| Formula | Symmetry | Functional | Result |
|---|---|---|---|
| Zr4Ru3Pd | Pmmm | DFT (r2SCAN) | enthalpy of formation -0.66 eV atom⁻¹ |
| SrMnC | P4/nmm | r2SCAN+rVV10 | Sr-4d N(E_F) per eV per Sr atom 0.21; Mn-3d N(E_F) per eV per Mn atom 0.39; C-2p N(E_F) per eV per C atom 0.068 |
| Ta14NbRu | Cmmm | DFT (r2SCAN) | unscreened Drude plasma frequency ħω_p 5.70 eV; lowest principal unscreened plasma frequency 4.40 eV; energy of the lowest plasmon mode 22.18 eV; −ε′/ε″ (633 nm) 0.19; total solar absorptance of an opaque surface 34 %; visible light transmittance of a 10 nm film 26 % |
| VMoPt6 | C2/m | DFT (r2SCAN) | mean net atomic charge of V from Bader analysis 1.40 e; mean net atomic charge of Mo from Bader analysis 1.29 e; mean net atomic charge of Pt from Bader analysis -0.45 e |